Computed values

AgCd2AlSe4 (space group No. 121), neutral vacant Se site (Va_Se), vs. pure elements, 32 atoms/cell
functional: HSE06
remark: doubtful: it includes the strain energy of another functional's geometry
formation energy: 3.11 eV

MnNi5(10-10) surface (space group No. 189), film 14.8 angstroms in thickness
functional: r2SCAN
mean distance to the nearest neighbour: 2.445 Å
distance between the film's outermost nuclei: 13.68 Å
shortest distance between two atoms: 2.402 Å

NaTl2CrCl6 (space group P-3m1), (10-10) surface, 6.0 Å film
functional: r2SCAN+rVV10
surface energy: 0.17 J/m²

Ni4Fe4CoPd5 (space group No. 6)
functional: HSE06
density of states within about 0.4 eV of the Fermi level: 0.411 states/eV per atom
spin polarisation near the Fermi level: -42.65 %
largest spin moment on one atom: 3.364 μB

Ba2Rh (space group P-3m1), neutral H interstitial, 27-atom cell, Ba-rich
functional: r2SCAN
formation energy: -0.89 eV

V2FeNiSn2 (space group No. 122)
functional: r2SCAN
electron effective mass: 1.36 electron masses

Hf7C3 (space group No. 166), neutral vacant C site (Va_C) (site 2 of 2), 30-atom supercell
functional: r2SCAN+SOC
density of states within about 0.4 eV of the Fermi level: 0.605 states/eV per atom

TiNi2CuAl2 (space group No. 38), neutral Cu-on-Ti antisite (Cu_Ti), vs. pure elements, 24 atoms/cell
functional: PET-OMAD-S (machine-learned potential)
formation energy: 0.07 eV